As measured, undoped MoO3 (Pnma) has a band gap of 2.9 eV (direct). hybrid DFT (HSE06) predicts that a neutral missing molybdenum atom (site 2 of 4) in triclinic MoO<sub>3</sub> (#1) (supercell size: 32 atoms) has a calculated maximum bandgap in the neighbourhood of the Fermi energy of 1.413 eV and a calculated HOMO-LUMO gap of 1.402 eV.
DFT (PBEsol) gives orthorhombic Cr<sub>3</sub>Rh<sub>5</sub> (#38) (remark: doubtful) an aggregate shear-wave velocity V<sub>S</sub> of 3.753 km/s and an elastic Debye temperature θ<sub>D</sub> of 532.2 K.
PET-OMat-S (machine-learned potential) gives hexagonal Ba<sub>5</sub>Zn<sub>6</sub> (#187) a formation energy of -0.16 eV atom⁻¹.
PET-OMat-S (machine-learned potential) predicts that tetragonal Ca<sub>2</sub>CdHgGe<sub>2</sub> (#115) has a mixing enthalpy with respect to P4/nmm CaHgGe and P4/nmm CaCdGe of -0.428 meV atom⁻¹.
DFT (r2SCAN) gives the (10-10) surface of GaSiO3 (P-31m) (8.1 Å film) a CBM depth below vacuum of 3.98 eV.
rVV10 predicts that monoclinic AuClF (#15) has a crystallographic density D<sub>x</sub> of 6.876 g/cm³, an average nearest-neighbor distance ⟨d<sub>NN</sub>⟩ of 2.238 angstrom, an average distance between F and its 2 nearest neighbours of 2.133 angstrom and an average distance between Cl and its 2 nearest neighbours of 2.447 angstrom.
DFT (r2SCAN) gives the (11-20) facet of rhombohedral MnHgSe<sub>2</sub> (#166) (6.7 Å thick) a N(E) within ~0.2 eV of E<sub>F</sub> of 0.252 states/eV per atom, a spin polarization near the Fermi level of 74.89 % and a largest local magnetic moment (spin contribution) of 3.702 μB.
hybrid DFT (HSE06) gives W8Sn4TeS15Se8 (P1) a calculated maximum bandgap in the neighbourhood of the Fermi energy of 0.780 eV and a calculated HOMO-LUMO gap of 0.780 eV.